Calculated properties

LAK run on IrTa (Pmma, no. 51) (remark: not checked against measurements; the lattice has imaginary phonons at 295 K in one or more functionals) finished: ballistic-limit conductance per cross-sectional area, current crossing the (001) plane = 0.700 ×10¹⁵ S/m², ballistic-limit conductance per cross-sectional area, current crossing the (100) plane = 0.642 ×10¹⁵ S/m², ballistic-limit conductance per cross-sectional area, current crossing the (010) plane = 0.974 ×10¹⁵ S/m², ballistic-limit conductance per cross-sectional area, current crossing the (110) plane = 0.972 ×10¹⁵ S/m², ballistic-limit conductance per cross-sectional area, current crossing the (101) plane = 0.704 ×10¹⁵ S/m², ballistic-limit conductance per cross-sectional area, current crossing the (011) plane = 0.967 ×10¹⁵ S/m²